Computed values

We ran HSE06 on a substitutional potassium impurity at the gallium site (K_Ga) in monoclinic Ga₂O₃ (charge +2, spin 2, on the Ga site with 4 O at a mean 1.84 Å, about C1 symmetry, nucleus: Ga with 6 O at 1.87 to 2.10 Å, 5.03 Å from the atom with the most spin) (remark: a lower, rearranged state exists; the ground state is unsure) and found that its ⁶⁹Ga quadrupole coupling constant is -25.0 MHz, its EFG asymmetry parameter η is 0.80, its atomic spin population (Voronoi partitioning) is -0.011 electrons, its local s-channel spin population (PAW-sphere projection) is -0.006 electrons and its p-orbital spin population in the atom's PAW sphere is -0.010 electrons.

We ran r2SCAN with a full core hole on an O atom (neighbours Ga at 1.81 Å (which has 4 O), In at 2.13 Å (5 O), In at 2.15 Å (7 O); 2.25 Å from the defect) at an O vacancy (charge +2; the missing O was bonded to 2 In and 2 Ga; nearest metals Ga at 2.2 Å, In at 2.6 Å, In at 2.7 Å, Ga at 2.7 Å and Ga at 3.4 Å) in a-InGaO (In:Ga = 2:1) (1 eV smearing, energy calibration from the experimental ZnO peak position) (remark: not checked against measurements; a learned potential made the glass) and found that its O K-edge XANES peak height (absolute cross section, peak 1 of 2) is 1.06 Mb and its σ_abs at O K-edge peak 2 of 2 is 0.74 Mb.

When the band of the skeletal bend at CH bonded to two C and Hf (mixed with the bend of CH bonded to two C and Hf; skeletal bend at Hf bonded to five C and three O; the higher in wavenumber of 2 such; 2 modes per cell) at the reacting site before the step O-Hf(C5H5)(OH)2* + H2O → O-Hf(OH)3* + CpH (earlier: HfCp(NMe2)3 binds at O-H and loses NMe2 as HNMe2, then H2O replaces the grafted group's NMe2 with OH, releasing HNMe2 (twice)) on α-cristobalite SiO2(101) with 4.9 single silanols per nm² (1.6 nm² cell) is calculated with PBEsol (remark: not checked against measurements; rough, from few k-points), the per-cell infrared absorption intensity summed over x and y in the surface plane is 0.9 km/mol.

When gas-phase ligand exchange between MoF₅ and BCl₃ to form MoClF₄ and BCl₂F is calculated with r2SCAN-D4//ωB97X-D3(BJ) (remark: not checked against measurements), the H(TS) − H(separated reactants) at 298 K on the doublet (S = 1/2) surface is -19.6 kJ/mol.

When the reaction NiCp(NO)* → Ni(cyclo[CCHCHCHCH])(NO)* + H* on Si-terminated NiSi2(111) precovered with 5.2 CH3 per nm² (surface cell area 1.15 nm²) is calculated with harmonic transition-state theory on optB88-vdW//rev-vdW-DF2 (remark: the same calculation in rev-vdW-DF2 missed its lab check on clean surfaces' barriers; may be too fast, as any rise to the separated fragments isn't counted), the log10(k_f/s⁻¹) at 200 °C is -0.6, the log10(k_f/s⁻¹) at 300 °C is 2.1, the log10(k_f/s⁻¹) at 400 °C is 4.0 and the log10 of the reactive sticking probability at 300 °C, assuming no blocking by the layer is -5.3.

We ran HSE06 on the silicon–vacancy complex (Si_Ga–V_In) in GaInO₄Zn (P2/m) (ordered cation arrangement, at the In site with 6 O nearest neighbours, mean distance 2.19 Å, net magnetization 2 μB in charge state +2 and 1 μB in charge state +1) (remark: the same atoms are lower as another defect) and found that its (2+/1+) charge transition level above the VBM is 0.53 eV and its (2+/1+) charge transition level below the CBM is 2.49 eV.

When the etch step (*Si)(*SiH)2Si(NH2) + H2O(g) → (*Si)(*SiH)Si(NH2)(OH) + *SiH2 (H2O breaking the Si-Si chain bond) on Si(110) surface with each topmost Si atom bonded to one H atom (1.25 nm² surface cell) is calculated with transition-state theory on HSE06-D3(BJ)//r2SCAN+rVV10 with a CCSD(T) cluster correction (remark: r2SCAN+rVV10 missed its lab check on barriers), the log10 reaction rate (s⁻¹ per free site, from gas, 1 Torr, 25 °C) is -34.9, the log10 reaction rate (s⁻¹ per free site, from gas, 1 Torr, 250 °C) is -19.2, the log10 reaction rate (s⁻¹ per free site, from gas, 1 Torr, 600 °C) is -10.7, the log₁₀ of the surface reaction rate constant k (s⁻¹) from the adsorbed state at 25 °C is -29.1 and the log₁₀ of the surface reaction rate constant k (s⁻¹) from the adsorbed state at 250 °C is -12.1.

We ran harmonic transition-state theory on rev-vdW-DF2 on the reaction HI* → H* + I* on Si-terminated TaSi2(10-12) precovered with 7.9 Si per nm² (1.53 nm² cell) (remark: this method missed its lab check on clean surfaces' barriers) and found that its log10(k_f/s⁻¹) at 200 °C is 11.4, its log10(k_f/s⁻¹) at 300 °C is 11.5, its log10(k_f/s⁻¹) at 400 °C is 11.5 and its log10 of the reaction probability per gas-surface collision at 300 °C is -0.3.

We ran BEEF-vdW on rev-vdW-DF2 geometries on an ordered monolayer of the alcohol C12H26O (R-OH → RO* + H*, R = dodecyl, H* on a surface anion) on alpha-phase Al₂O₃ with a clean exposed (11̄02) plane (remark: this kind of calculation missed its lab check) and found that its optimal packing density in terms of energy per molecule, comparing 2.74 and 4.11 is 4.11 molecules/nm².

When the reaction Ni(tmeda)(CH3)Cl* + H* → Ni(tmeda)Cl* + CH4* on Al-terminated NiAl(100) (tmeda: tetramethylethylenediamine) is calculated with harmonic transition-state theory on rev-vdW-DF2 (remark: this method missed its lab check on barriers; a bond is so stretched that an adsorbate may be little more than its pieces), the log10(k_f/s⁻¹) at 200 °C, per site at unit coverages is -0.3, the log10(k_f/s⁻¹) at 300 °C, per site at unit coverages is 1.7 and the log10(k_f/s⁻¹) at 400 °C, per site at unit coverages is 3.2.

We ran rev-vdW-DF2 on CH₂NC(CH₃)NCH adsorbed on the Al/Ru-terminated RuAl(110) surface (remark: some starts fell apart, so it may be short-lived) and found that its smallest bond length between C of the adsorbate and Ru of the surface is 2.06 Å, its smallest bond length between N of the adsorbate and Al of the surface is 1.91 Å, its smallest bond length between N of the adsorbate and Ru of the surface is 2.12 Å, its max. C-N bond length (adsorbate) is 1.46 Å and its d(C–C) in the adsorbate is 1.50 Å.

We ran r2SCAN+rVV10 with PBEsol's Born charges and ε∞ on an anatase TiO₂ supercell of 12 formula units containing 3 substitutional B (Ti site) and 1 interstitial B (stress-free P1 cell, most stable atomic arrangement found, axes from the ideal anatase lattice (a ≤ b), evaluated for a single domain at 0 K with strain clamped) (remark: this method missed its lab check) and found that its mean zero-frequency dielectric permittivity ε(0) is 22.4, its ε_s along a is 24.9, its static ε_r along b is 26.1 and its static dielectric tensor component ε_cc is 16.4.

When Ag on Si's site in β-Si3N4 (P63/m) (charge 0, spin 3/2, about Cs symmetry, nucleus: Si with 4 N at 1.71 to 1.74 Å, 4.13 Å from the atom with the most spin, mean of 2 alike) is calculated with r2SCAN on HSE06 geometries, the atomic spin population (Voronoi partitioning) is 0.006 electrons.

When the gas-phase ion-pair formation e⁻ + SiF2(SMe) → SiF2⁻ + SMe⁺ (rearranged) + e⁻ is calculated with ωB97M-V//ωB97X-D3(BJ) (remark: not checked against measurements), the 0 K thermochemical limit for the reaction is 9.11 eV.

We ran r²SCAN on Pd migration by the vacancy mechanism in MoSi2 (I4/mmm) (on Si's site, paired with a vacancy of Si) (remark: not checked against measurements; may not be converged with the cell's size) and found that its solute–vacancy binding energy (positive = attractive) is 0.19 eV.

When an Be atom inserted into amorphous WSi₂ (geometry-optimized from the largest cavities, site average) is calculated with RPBE on r2SCAN geometries (remark: not checked against measurements; a learned potential made the glass; the glass settled further at some sites), the insertion energy relative to bulk Be is -0.07 eV.